| crystal | symmetry | functional | V/N [Å³/atom] |
|---|---|---|---|
| Hg7S2Te5 | #160 | PET-MAD-S 1.6 (machine-learned potential) | 32.8 |
| NbLi2AsO6 | #148 | r2SCAN+D3(BJ)-ATM | 9.5 |